Within PBEsol (partly with r2SCAN force constants) + T-matrix and Boltzmann transport, K_Si in 4H-SiC (4H polytype, quasi-cubic Si site, q = +1, spin moment 2 μB, without phonon-carrier scattering, isotropic average) (remark: the same calculation in r2SCAN missed its lab check on dopants that give free carriers; the defect's scattering is probably a little low; leaves out scattering by the defect's spin or reorientation; from a small supercell, whose images affect the defect strongly) is found to have a κ_lat(300 K) at a defect concentration of 1×10¹⁷ cm⁻³ of 420 W/m-K, a lattice thermal conductivity κL (300 K, 1e18 defects/cm³) of 386 W/m-K, a lattice heat conductivity for 1 × 10¹⁹ defects per cubic centimeter at 300 K of 274 W/m-K and a lattice thermal conductivity at 300 K for a defect concentration of 1 × 10²⁰ cm⁻³ of 121 W/m-K.

Naᵢ in ZnO (direction-averaged, q = +1, n_def = 1e20 cm⁻³, carrier-phonon scattering not included) was studied in PBEsol (partly with r2SCAN force constants) + T-matrix and Boltzmann transport (remark: the same calculation in r2SCAN missed its lab check on dopants that give free carriers; the defect's scattering is probably a little low), where its κ_lat at 300 K with defect-induced IFC changes alone (defect mass set to zero) equals 33.0 W/m-K.

Within HSE06 (partly with r2SCAN force constants) + T-matrix and Boltzmann transport, Mg_Ga in ZnInGaO₄ (#160) (ordered approximant, net defect charge -1 e, 1×10²⁶ defects/m³, e-ph scattering omitted) (remark: the same calculation in r2SCAN missed its lab check on dopants that give free carriers; the defect's scattering is probably a little low; the real, disordered material conducts heat much less well) is found to have a lattice contribution to the thermal conductivity in the c direction at 300 K of 17.3 W/m-K.